First-principles data

the hexagonal InN(10-10)/rhombohedral CaPdF6(01-12) interface was studied in r2SCAN+rVV10 with HSE06 band edges, where its valence offset (film less substrate) equals 2.94 eV and its conduction offset (film less substrate) equals -0.81 eV.
Within r2SCAN, crystalline Pt3Mo on amorphous ZrO2 with 4.5 O/nm² between them (remark: a learned potential made the glass; this method failed its lab check) is found to have an effective work function of 5.155 eV.
InSb/Cd0.0625Mg0.9375Te on InSb(110) was studied in HSE06 + SOC (remark: this method failed a lab check: barrier for electrons), where its electron barrier from the first layer into the second equals 1.216 eV.
Within r2SCAN+rVV10, cubic ScSe(100) deposited on tetragonal InGaSb2(001) [zincblende (100)] (remark: this method failed a lab check: work of separation) is found to have a work of separation of 0.83 J/m².
Within r2SCAN+rVV10, cubic CoSi2(111) deposited on rhombohedral RbLuSe2(10-14) is found to have a shortest distance across of 2.49 Å and an interface dipole of 1.82 eV.
Within r2SCAN with HSE06 band edges, RhTe on ZnO(0001) (remark: this method failed its lab check) is found to have an electron barrier of -0.51 eV and a hole barrier of 3.01 eV.
Within r2SCAN+rVV10, cubic La2Hf2O7(110) deposited on trigonal Te(10-10) is found to have a work of separation of 0.30 J/m², a shortest distance across of 2.72 Å and an interface dipole of -0.15 eV.
Within HSE06, Cl as an interstitial at the interface of Al(001) on Ge(001) (1.55×10¹⁴ per cm²) (remark: another sort of site lies lower; a lone dopant may differ; an idealized interface; the same calculation in r2SCAN failed its lab check) is found to have a partition energy (inside Al less inside Ge) of 0.41 eV and a shift of the electron barrier (doped less clean) of 0.09 eV.